Simulation summary

Calculations on neutral antisite selenium on the sulfur sublattice (site 2 of 2) in a sheet of In8TeS2Se5 (32-atom supercell) with GGA-PBEsol (remark: doubtful) yield an ionization potential of 5.72 eV.

With r²SCAN, we obtain for a neutral vacancy on the oxygen sublattice (site 1 of 2) in La4Cu3S4O4 [Fmm2] (30-atom supercell) a mean outward shift of the defect site's first shell of neighbours of 0.198 Å and a largest shift of a host atom of 0.228 Å.

Calculations on a neutral vacancy on the mercury sublattice (site 1 of 2) in CdHg3Te4 [I-42m] (relative to the pure elements, supercell of 32 atoms) with r²SCAN (remark: doubtful) yield a formation energy of 1.57 eV.

With r²SCAN, we obtain for Se substituting for S in rock-salt YS [Fm-3m] (6.25% Se) a density of states within about 0.4 eV of the Fermi level of 0.455 states/eV per atom.

With HLE16, we obtain for Na2LiBiO4 [Fmmm] a median energy of the optical transitions of 4.908 eV.

Calculations on Hf2PdS6 [P-1] with PET-MAD-S 1.6 (machine-learned potential) yield a formation energy of -1.22 eV/atom.

With HLE16, we obtain for a (110) slab of LiLuNiGe [F-43m] (6.5 Å thin film) a calculated band gap of 0.00 eV.

With r²SCAN+D3(BJ), we obtain for a (10-10) slab of La6ZnBi2 [P-62m] (22.4 Å thin film) a work function of 2.81 eV.

Calculations on a neutral vacancy on the germanium sublattice (5-fold site) in La2Au4AgGe3 [P-4m2] (30-atom supercell) with r²SCAN yield a density of states within about 0.4 eV of the Fermi level of 0.429 states/eV per atom.

With LDA, we obtain for Rh8In [I4/mmm] a volume of 13.9 Å³/atom.

With GGA-PBEsol, we obtain for a (10-10) slab of Sc3Pt4In [R-3m] (4.0 Å thin film) a density of states within about 0.2 eV of the Fermi level of 0.611 states/eV per atom.

With r²SCAN, we obtain for a (100) slab of Ti4MoC4 [I4/m] (10.1 Å thin film) a mean distance to the nearest neighbour of 2.034 Å, a distance between the film's outermost nuclei of 9.500 Å and a shortest distance between two atoms of 1.944 Å.

With LDA, we obtain for a platinum-on-gold substitution in Li2AuSn2 [Fddd] (substituted fraction x = 1/6) (remark: doubtful: it includes the strain energy of another functional's geometry) a substitution energy of -0.41 eV.

Calculations on In6Al3GaP10 [Pm] with SOGGA yield an energy of mixing from In3Al2P5 and In3Ga2P5 in the R3m structure of 0.339 meV/atom.

With r²SCAN+SOC, we obtain for an antimony-on-silicon substitution in HfRh4Zn2Si [P4/mmm] (substituted fraction x = 1/4) (remark: doubtful: it includes the strain energy of another functional's geometry) a substitution energy of 1.47 eV.

With r²SCAN+rVV10, we obtain for a phosphorus-on-selenium substitution (next to 3 Mo) in WMo3S4Se4 [Pmm2] (substituted fraction x = 1/8) a lattice constant a of 3.242 Å, a lattice constant b of 12.58 Å, a lattice constant c of 5.614 Å, a mean distance from the doped site to its 3 nearest neighbours of 2.403 Å and a change in volume per atom of -1.595 %.